Within PET-OMAD-S (machine-learned potential), Cs2Cu2ZrTe4 [P2] (C222 ordering, 50% unlike pairs) is found to have an energy relative to the C222 ordering with 100% unlike pairs of 60.41 meV per atom.